Simulation summary

Crystal  Space group  Functional  Result
triclinic C9H10N4O2  P-1, No. 2  r²SCAN+rVV10  average net Bader charge per C atom 0.40 e; average net Bader charge per H atom 0.10 e; average net Bader charge per O atom -0.50 e; average net Bader charge per N atom -0.88 e
triclinic magnesium cobalt pyrophosphate  P-1, No. 2  r²SCAN+U  average Bader volume per Mg atom 5.1 Å³; average Bader volume per Co atom 10.5 Å³; average Bader volume per P atom 2.7 Å³; average Bader volume per O atom 14.6 Å³
orthorhombic calcium yttrium telluride (CaY2Te4)  Imma, No. 74  r²SCAN+rVV10  convex hull distance ΔE_hull 14 meV/atom; crystal binding energy relative to isolated atoms 4.73 eV atom⁻¹; mass density 5.07 g/cm^3; SOC-corrected formation energy -1.731 eV atom⁻¹
triclinic strontium silver indium fluoride (SrAg2InF8)  P-1, No. 2  r²SCAN  nearest-neighbour In–F distance 2.10 angstrom; nearest-neighbour Ag–F distance 2.20 angstrom; nearest-neighbour Sr–F distance 2.45 angstrom